1. [Ru(OH)₄(H₂O)₂]⁰(aq), oct., spin mult. 3: B3LYP-D4/C-PCM with no outer waters minimum ruthenium–oxygen bond length to an OH ligand 1.929 Å, maximum Ru–O bond length to a hydroxide ligand 1.952 Å, shortest Ru–O(aqua) bond length 2.162 Å, maximum Ru–O(water) bond length 2.179 Å
2. gaseous Nb(SH)2, name: bis(sulfanyl)niobium: ωB97M-V//ωB97X-D3(BJ) (remark: not checked against measurements) vertical ionisation energy (VIE) 7.65 eV, adiabatic ionization energy 7.35 eV, VEA 1.25 eV
3. β-Si₃N₄ (0001) facet functionalized with NH₂ at 6.0/nm² and NH at 6.0/nm², Ti atom (in C6H23HfN6Ti; bonded to 5 N) of the adsorbed product of the step Hf-N-H* + Ti(NMe2)4 → Hf-N-Ti(NMe2)3* + HNMe2 (earlier: HfCl4 binds at N-H and loses Cl as HCl, then NH3 replaces the grafted group's Cl with NH2, releasing HCl (three times)), surface coverage 0.67 nm⁻²: r2SCAN ΔSCF on r2SCAN+rVV10 geometries (remark: not checked against measurements; the product may have lower forms; less sure for a transition metal in a compound) core-level Ti 2p3/2 binding-energy shift (relative to Ti bonded to 4 N in gaseous Ti(NMe2)4) -1.51 eV, initial-state part of the Ti 2p3/2 shift (relative to Ti bonded to 4 N in gaseous Ti(NMe2)4) -0.59 eV, final-state (screening) part of the Ti 2p3/2 shift (relative to Ti bonded to 4 N in gaseous Ti(NMe2)4) -0.92 eV
4. HexSH adsorbed on amorphous SiO2 with 4.1 OH per nm², molecular adsorbate, areal density 0.69 nm⁻²: r2SCAN+rVV10 (remark: one small patch, and a learned potential made the glass; the surface is metastable, as it has a lower form) deformation energy of the substrate 0.16 eV, molecular deformation energy on adsorption 0.04 eV, adsorbate-surface interaction energy relative to the deformed fragments -1.25 eV, dispersion component of the adsorption energy from the nonlocal correlation functional -0.53 eV
5. alpha-Al2O3 [R-3c], C on O's site next to Cl on O's site, charge +1, atom: C with 4 Al at 1.97 to 2.08 Å and 1 Cl at 1.99 Å, part of the defect: PBEsol ΔSCF on r2SCAN geometries (remark: such values missed their lab check; less sure, as charge may have moved towards the hole) ΔEB(C 1s) relative to C_Al (q = +1) -7.56 eV
6. monoclinic hafnium oxide [P2₁/c], F dopant on an O site complexed with interstitial H, charge 0, at a 3-fold site of O, C1 symmetry, local vibrational mode: the 2nd highest of 3: RPBE at r2SCAN's lattice wave number within the harmonic approximation 1352 cm⁻¹
7. substitutional Si on Ni sites at the Σ11 (113)[11̄0] symmetric tilt grain boundary of fluorite-type NiSi₂, segregation site: Ni, 1.9 Å from the GB plane, GB area per antisite atom 0.72 nm²: r²SCAN (remark: not checked against measurements) segregation energy from substitutional solution in the NiSi₂ bulk (negative when the solute is bound) -0.61 eV
8. aqueous reaction in which the HO₂⁻ anion oxidizes the germanium–silicon bond of the SiGe model cluster Ge(SiH₃)(OH)₂-SiH₃, 4 extra explicit H2O, [etchant] = 1 M, multistep oxidation pathway: ωB97M-V/C-PCM//B3LYP-D4 (remark: this method missed its lab check) ΔG of the reactant complex vs. separated reactants (25 °C) 0.2 kJ/mol, activation free energy from the separated reactants to the first transition state (Si–O bond formation) at 25 °C 9.8 kJ/mol, Gibbs energy change on forming the intermediate (bond not yet broken) from the isolated reactants at 25 °C -2.9 kJ/mol, Gibbs energy of the second transition state relative to the separated reactants (Ge-O forms, Ge-Si breaks, O-O breaks and H transfer, 25 °C) 3.7 kJ/mol, relative Gibbs energy of the post-reaction complex (25 °C, separated reactants as zero) -473.7 kJ/mol
9. gas-phase dissociative ionization e⁻ + SeCl(NHMe) → SeCl + NHMe⁺ (rearranged) + 2 e⁻: PBE0-D3(BJ)//ωB97X-D3(BJ) (remark: not checked against measurements) minimum energy thermochemically required for the reaction at 0 K 8.55 eV
10. gaseous SiCl2(PMe3)⁺, doublet, cation of: dichloro(trimethylphosphine)silicon: ωB97X-D3(BJ) ZPE 3.260 eV
11. second intermediate in the aqueous oxidation of the Ga-P bond of Ga(OH)2(H2O)-PH2 (a cluster model of GaP) by H2O2 with H3O⁺, 3 further explicit waters, etchant at 1 mol/L, its parts already together, multistep oxidation; at this point: with the bond whole and no new group other than water on the metal after the oxidant has split: B3LYP-D4/C-PCM internuclear distance of the scissile Ga–P bond to the leaving group 2.361 Å
12. CHC(O)CC(C)O* → CC(O)CC(C)O* + H* on Mo(321): optB88-vdW//rev-vdW-DF2 (remark: not checked against measurements) ΔrE for separately adsorbed species 0.08 eV
13. reaction Ru(C6H6)(chd)* → Ru(chd)* + C6H6* on Ru(0001) precovered with 7.5 O per nm², 1.59 nm² cell, chd: 1,3-cyclohexadiene: rev-vdW-DF2 (remark: this method missed its lab check on clean surfaces' barriers; the clean surface's value is doubtful; DFT didn't follow the whole path; the saddle is mainly another motion than the bond's breaking) TS energy shift, covered minus clean surface, gas-referenced 0.41 eV
14. In-Ga-Zn oxide (amorphous, 1:1:4 metal atomic ratio), Ga atom (neighbours O at 1.80, 1.82 and 1.84 Å; H at 1.71 Å; nearest metal Zn at 2.89 Å; 1.71 Å from the defect) at an O vacancy holding one H (charge +1; as H on metal; the missing O was bonded to 1 Ga and 2 Zn; nearest metals Zn at 1.9 Å, Ga at 1.9 Å, Zn at 2.3 Å, Zn at 3.5 Å and In at 3.6 Å): LAK on r2SCAN geometries (remark: such values missed their lab check; a learned potential made the glass) ⁷¹Ga QCC (C_Q) -17.1 MHz, quadrupolar asymmetry parameter ηQ 0.78
15. cubic diamond (carbon), Te at a substitutional site, q = -1, S = 1/2, Te relaxed off-site, no electron-phonon scattering, defect density 1e20 cm⁻³: PBEsol (partly with r2SCAN force constants) + T-matrix and Boltzmann transport (remark: the same calculation in r2SCAN missed its lab check on dopants that give free carriers; leaves out scattering by the defect's spin or reorientation; from a small supercell, whose images affect the defect strongly) LTC at 300 K with the defect modelled solely by its mass difference ΔM 521 W/(m K), lattice thermal conductivity at 300 K with defect scattering from force-constant changes only 622 W/(m K)
16. tantalum [Im3̄m], unsupported (110) film with a thickness of 0.7 nm, made, 3 atomic planes, ordered array of 6.5 N adatoms per nm² on the upper surface, at 300 K, current flow in the [11̄1̄] direction: PBEsol + non-self-consistent spin-orbit coupling on rescaled r2SCAN geometries (remark: not checked against measurements) Sharvin conductance per unit width with EF shifted by -0.2 eV 8.28 G₀/nm, Sharvin conductance per unit width with EF shifted by -0.1 eV 8.17 G₀/nm, Sharvin conductance per unit width with EF shifted by +0.1 eV 7.53 G₀/nm, Sharvin conductance per unit width with EF shifted by +0.2 eV 8.55 G₀/nm
17. In-Ga-Zn oxide (amorphous, 1:4:1 metal atomic ratio), Ga atom (neighbours O at 1.86, 1.89, 2.01 and 2.27 Å; nearest metal Zn at 3.00 Å; 1.81 Å from the defect) with the most spin in its sphere at an O vacancy holding one H (charge 0; as H on metal; the missing O was bonded to 2 Ga and 1 Zn; nearest metals Ga at 1.8 Å, Ga at 2.0 Å, Zn at 2.1 Å, Ga at 2.9 Å and Ga at 3.6 Å): HSE06 on r2SCAN geometries (remark: a learned potential made the glass; it may ionize in a larger cell; this form is never the stable one in HSE06) s-orbital spin population in the atom's PAW sphere 0.200 electrons, atomic p spin population (PAW sphere) 0.108 electrons, nd↑ − nd↓ in the atom's PAW sphere 0.003 electrons
18. gaseous Rh(NMe2)2⁻, singlet, anion of: bis(dimethylamido)rhodium: r2SCAN-D4//ωB97X-D3(BJ) (remark: a ground state's spin is unsure) electronic energy of the triplet state with respect to the singlet state 0.11 eV
19. wurtzite GaN [P63mc], Re on Ga's site, net spin 1 μB at charge +1 and 0 μB at charge 0: HSE (remark: such energies were too low in their lab check) vertical excitation energy from the defect level to the CBM, initial charge state 0 0.86 eV, vertical optical emission energy, defect to valence band, charge 0 before capture 2.35 eV
20. gas-phase oxidative addition of H₂ to Pt(CH₂CHCH₂)₂ to form PtH₂(CH₂CHCH₂)₂: ωB97M-V//ωB97X-D3(BJ) (remark: this method missed its lab check on activation energies) ΔH‡ (298 K, singlet path, vs. separated reactants) 72.3 kJ/mol
21. amorphous InGaZnO4 of low density (5.24 g/cm³), Zn atom (bonded to 4 O; 3.79 Å from the defect) at an O vacancy holding one H (charge -1; as H on metal; the missing O was bonded to 1 In and 2 Zn; nearest metals In at 1.7 Å, Zn at 1.8 Å, Zn at 1.9 Å, Zn at 2.5 Å and Zn at 3.2 Å): LAK on r2SCAN geometries (remark: such values missed their lab check; a learned potential made the glass; metals trap two of the electrons, and in HSE06 such forms are almost never as stable as charge +1) C_Q(⁶⁷Zn) -28.6 MHz
22. the reaction H2* → 2 H* on Ir(111) precovered with 16.5 Si per nm², 1.03 nm² cell: rev-vdW-DF2 (remark: this method missed its lab check on clean surfaces' barriers; the layer has a lower arrangement that the search missed; the layer is metastable; the clean surface's value is doubtful; it binds differently on the clean surface) TS energy shift, covered minus clean surface, gas-referenced 0.62 eV
23. gaseous SiH3(NH2), name: aminosilane: CCSD(T)//ωB97X-D3(BJ) (remark: not checked against measurements) vertical ionisation energy (VIE) 10.08 eV, adiabatic ionization energy 9.53 eV
24. Al₀.₈₃Sc₀.₁₇N in the NaCl (B1) structure containing 2.08% gadolinium on the metal sites, fully relaxed, single Al₃₉Sc₈GdN₄₈ SQS: r²SCAN (remark: the same calculation in r2SCAN+rVV10 missed its lab check) energy referenced to the wurtzite polymorph 281.7 meV per formula unit
25. lone Ni atom on a substrate-free pristine 1T-TiS₂ single layer: RPBE on r2SCAN+rVV10 geometries (remark: the same calculation in r2SCAN+rVV10 missed its lab check) E_sheet + E_free atom − E_sheet+atom at the most stable site 4.00 eV, penetration transition-state energy vs. free atom -1.95 eV
26. Cu₂O(100) with 5.6×10¹⁴ cm⁻² bridging OH (copper native oxide model), reaction O-H* + CoCp2 → O-Co(C5H5)* + CpH (CoCp2 = bis(cyclopentadienyl)cobalt), 1.43 nm² supercell: rev-vdW-DF2//r2SCAN+rVV10 (remark: not checked against measurements; its electronic state is in doubt) ΔE, separated reactants → separated products 0.84 eV, energy cost of desorbing the volatile by-product 0.73 eV
27. TaN(101̄1) surface reaction N₂H₄* → NH₂NH* + H* (ε phase, N-terminated slab): RPBE//rev-vdW-DF2 (remark: not checked against measurements) ΔrE for separately adsorbed species -1.29 eV
28. indium zinc oxide (amorphous, 1 In per 1 Zn), O atom (bonded to 2 In and 2 Zn; 2.68 Å from the defect) at an O vacancy (charge 0; the missing O was bonded to 2 In and 1 Zn; nearest metals In at 1.7 Å, Zn at 2.0 Å, In at 2.2 Å, In at 3.1 Å and Zn at 3.8 Å): LAK on r2SCAN geometries (remark: such values missed their lab check; a learned potential made the glass) ¹⁷O C_Q 3.68 MHz
29. wet-etch step in which aqueous H₂O₂ breaks the Nb-O bond of the Nb₂O₅ cluster model NbO(OH)₂-ONbO(OH)₂ while keeping its own O-O bond, explicit solvation by 3 further H2O, 1 mol dm⁻³ etchant, mechanism in which the metal first coordinates the new ligand: ωB97M-V/C-PCM//B3LYP-D4 (remark: this method missed its lab check; includes the metal's uptake of water; the metal may hold too few waters; forms with a further bridge, which can be much lower, were left out) ΔG of the reactant complex vs. separated reactants (25 °C) 2.3 kJ/mol, ΔG(INT1) at 25 °C relative to separated reactants (scissile bond intact, incoming non-water ligand coordinated to the metal) -33.8 kJ/mol, ΔG‡(TS2, H transfer) measured from the separated reactants at 25 °C -28.7 kJ/mol, free energy of intermediate 2, with the bond unbroken and a new non-aqua ligand on the metal centre, relative to the isolated reactants at 25 °C -25.4 kJ/mol, ΔG of INT3 vs. separated reactants (bond intact, new ligand other than H2O on the metal, 25 °C) -36.0 kJ/mol, relative Gibbs energy of the post-reaction complex (25 °C, separated reactants as zero) -31.7 kJ/mol
30. aqueous conversion of [Ca(H3SiO4)(H2O)6]⁺ (pentagonal bipyramidal, singlet, ligand bound by 1 O, protonated at O ×3) to [Ca(H3SiO4)(H2O)7]⁺ (square antiprismatic, singlet, ligand bound by 1 O, protonated at O ×3), balanced by liquid water; ligand, in any protonation state: silicate: r2SCAN-D4/SMD//B3LYP-D4 with no outer waters (remark: not checked against measurements) standard Gibbs free energy change at 25 °C 4.7 kJ/mol
31. amorphous In-Ga-Zn oxide (In:Ga:Zn = 5:1:3), O atom (bonded to 1 In, 1 Ga and 2 Zn; 3.41 Å from the defect) at an O vacancy (charge 0; the missing O was bonded to 3 In and 1 Ga; nearest metals In at 2.0 Å, In at 2.1 Å, In at 2.3 Å, Ga at 2.6 Å and In at 3.5 Å): LAK on r2SCAN geometries (remark: such values missed their lab check; a learned potential made the glass; it may ionize in a larger cell) ¹⁷O C_Q 3.22 MHz
32. the aqueous conversion of [Zn(C3H4N2)2(H2O)4]²⁺ (octahedral, singlet, ligand bound by 2 ring N, protonated at ring N ×2) to [Zn(C3H4N2)2(H2O)2]²⁺ (tetrahedral, singlet, ligand bound by 2 ring N, protonated at ring N ×2), balanced by liquid water; ligand, in any protonation state: pyrazole: LC-ωPBE-D3(BJ)/SMD//B3LYP-D4 with no outer waters (remark: not checked against measurements) standard Gibbs free energy change at 25 °C -5.8 kJ/mol